{"formula": "Nb3Au2", "case": "(001) film, about 8 Å thick", "xc": "GGA-PBEsol", "WF [eV]": 4.9}
{"formula": "SnInAu", "sg": "R-3m, no. 166", "case": "(0001) facet, thickness t = 7.6 Å", "xc": "PBE+D3(BJ)", "WF [eV]": 4.2}
{"formula": "Nb4SiTe4", "sg": "Pbam, no. 55", "case": "atomically thin sheet, 2-layer stack", "xc": "PBE+D3(BJ)", "WF [eV]": 4.7}
{"formula": "CuSn4", "sg": "Ccce", "case": "(110) surface, 8.5 Å film", "xc": "GGA-PBE", "WF [eV]": 4.0}
{"formula": "PdNiSi2", "sg": "Pmn21", "case": "(100) surface, 6.8 Å film", "xc": "GGA-PBE", "WF [eV]": 4.5}
{"formula": "Zr4CN3", "sg": "C2/m", "case": "(010) surface, 4.9 Å film", "xc": "r²SCAN", "WF [eV]": 2.9}
{"formula": "WPb2", "sg": "P6222", "case": "(0001) surface, 10.2 Å film", "xc": "GGA-PBE", "WF [eV]": 4.1}
{"formula": "Heusler SnNi2Mg", "case": "(1 1 0) facet, thickness t = 6.6 Å", "xc": "GGA-PBE", "WF [eV]": 4.3}
{"formula": "Ge3C", "sg": "P-6m2, no. 187", "case": "(11-20) facet, thickness t = 3.6 Å", "xc": "PBE+D3(BJ)", "WF [eV]": 4.4}
{"formula": "PaPt3", "sg": "P63/mmc", "case": "(0001) surface, 7.5 Å film", "xc": "r²SCAN", "WF [eV]": 4.2}
{"formula": "MoW2Si6", "sg": "C222, no. 21", "case": "(0 0 1) facet, thickness t = 6.6 Å", "xc": "HSEsol", "WF [eV]": 4.4}
{"formula": "TiCoNi2Al2", "sg": "Amm2", "case": "(010) surface, 8.1 Å film", "xc": "r²SCAN", "WF [eV]": 4.6}
{"formula": "ZnNiLa", "sg": "P-62m, no. 189", "case": "(10-10) facet, thickness t = 18.5 Å", "xc": "GGA-PBEsol", "WF [eV]": 2.8}
{"formula": "zirconium nitride", "sg": "P6_3/mmc, no. 194", "case": "(10-10) facet, thickness t = 11.0 Å", "observed": "ZrN (Fm-3m): work function 3.9 eV", "xc": "GGA-PBEsol", "WF [eV]": 4.0}
{"formula": "Ni2GeSi", "sg": "Pmc2_1, no. 26", "case": "(0 1 0) facet, thickness t = 17.2 Å", "xc": "r²SCAN", "WF [eV]": 4.4}
{"formula": "Ga8Se5S3", "case": "neutral missing Ga atom (v_Ga) (site 1 of 8) in a sheet, supercell size: 32 atoms", "xc": "GGA-PBEsol", "remark": "doubtful", "WF [eV]": 6.0}
{"formula": "europium sulfide", "sg": "Fm-3m, no. 225", "case": "(0 0 1) facet, thickness t = 8.6 Å", "observed": "EuS (cubic, Fm-3m): work function 3.3 eV", "xc": "GGA-PBEsol", "WF [eV]": 2.5}
{"formula": "C14 Laves phase Li2Ca", "case": "(10-10) facet, thickness t = 10.6 Å", "xc": "GGA-PBEsol", "WF [eV]": 2.8}
{"formula": "cobalt disilicide", "case": "(110) slab, thickness of about 8 Å, with substitution of the outermost Si by Ti", "xc": "LDA", "WF [eV]": 4.7}
{"formula": "Sn2Hf", "case": "(0001) slab, thickness of about 13 Å, with substitution of the outermost Sn by In", "xc": "GGA-PBEsol", "WF [eV]": 3.9}
{"formula": "TiNbRuAl2", "sg": "I4mm", "case": "(110) surface, 4.3 Å film", "xc": "GGA-PBEsol", "WF [eV]": 4.3}
{"formula": "SnTiS2Se2", "sg": "P2/m, no. 10", "case": "atomically thin sheet, 2-layer stack", "xc": "MS2", "WF [eV]": 6.0}
{"formula": "eta-Ta2N3", "sg": "Pnma", "case": "(100) surface, 8.2 Å film", "xc": "GGA-PBEsol", "WF [eV]": 4.9}
{"formula": "FeMnB8", "sg": "P2/m, no. 10", "case": "(1 1 0) facet, thickness t = 10.0 Å", "xc": "r²SCAN", "remark": "doubtful", "WF [eV]": 5.0}
{"formula": "NiIn2", "sg": "I4/mcm", "case": "(101) surface, 10.3 Å film", "xc": "GGA-PBEsol", "WF [eV]": 4.3}
{"formula": "CrP", "case": "(001) film, about 9 Å thick, with Sb for the outermost P", "xc": "GGA-PBEsol", "WF [eV]": 4.7}
{"formula": "FeB-type lanthanum monosilicide", "case": "(0 0 1) facet, thickness t = 5.9 Å", "xc": "PBE+D3", "WF [eV]": 2.9}
{"formula": "In2CuAu", "sg": "P-3m1, no. 164", "case": "(10-10) facet, thickness t = 10.9 Å", "xc": "AM05", "WF [eV]": 3.7}
{"formula": "GaMn", "case": "(101) slab, film thickness ~9 Å, {111}-oriented with respect to the parent cubic axes, Sn in place of the outermost Ga", "xc": "GGA-PBEsol", "WF [eV]": 4.2}
{"formula": "PtTiS3Te", "case": "atomically thin sheet", "xc": "GGA-PBE", "remark": "doubtful", "WF [eV]": 4.5}
{"formula": "BaCu2As2", "sg": "I4/mmm", "case": "(101) surface, 11.8 Å film", "xc": "GGA-PBEsol", "WF [eV]": 4.4}
{"formula": "CdNiTiTe4", "sg": "R3m", "case": "sheet, 1 layer", "xc": "rev-vdW-DF2", "remark": "doubtful", "WF [eV]": 4.8}